First-principles data

| formula | space group | case | method | CBM depth below vacuum [eV] |
|---|---|---|---|---|
| AuAsO4 (10-1) surface | C2/c | O-terminated, with O and AuAs beneath, from the bulk band edges | HSE06 | 5.7 |
| La3InTe6 (110) surface | Cmc2_1 | Te-terminated, with LaTe beneath, from the bulk band edges | r2SCAN+rVV10 | 4.0 |
| paraelectric Sn2P2S6 (010) surface | - | S-terminated, with S beneath, from the bulk band edges | HSE06 | 3.9 |
| LaGeS3 | P21/c | (10-2) surface, ending in S over La, from the bulk band edges | HSE06 | 2.7 |
| Sr2PbO4-type Mn2GeO4 (101) surface | - | O-terminated, with O beneath, from the bulk band edges | HSE06 | 2.9 |
| ordered In0.5Al0.5N (100) surface | Pmc2_1 | AlN-terminated, with InN beneath, from the bulk band edges | HSE06 | 4.1 |
| Cs2HgI4 (001) surface | P2_1/m | Cs-terminated, with I beneath, from the bulk band edges | r2SCAN+rVV10 | 3.0 |
| MnPSe3 (0001) surface | R-3 | terminated by 3 Se, with P beneath, from the bulk band edges | HSE06 | 3.8 |
| MgMo3S4 (100) surface | P-1 | Mg-terminated, with S beneath, from the bulk band edges | HSE06 | 3.2 |
| In2O(PO4) | P-1 | (01-1) surface, O-terminated, with O beneath, from the bulk band edges | HSE06 | 3.8 |
| Y4Zr3O12 (112) surface | P-1 | O-terminated, with O and 4 O beneath, from the bulk band edges | r2SCAN | 1.9 |
| Ca3SnS4 | P4/mmm | (001) surface, ending in CaS over CaS and CaS, from the bulk band edges | HSE06 | 2.3 |
| BaSr2ZnO4 (001) surface | Cmcm | terminated by a half layer of BaZnO, with O beneath, from the bulk band edges | HSE06 | 0.6 |
| MnV4Se8 (110) surface | F-43m | terminated by Se (out of VSe), with a half layer of Se, V (out of VSe) and MnV2Se4 beneath, from the bulk band edges | r2SCAN | 5.0 |
| MgGa2S4 (100) surface | C2/c | S-terminated, with a half layer of S, S, Ga, 2 Ga, a half layer of S and 2 S beneath, from the bulk band edges | HSE06 | 3.6 |
| Rb2MoS4 (100) surface | Pnma | S-terminated, with Rb beneath, from the bulk band edges | r2SCAN+rVV10 | 3.6 |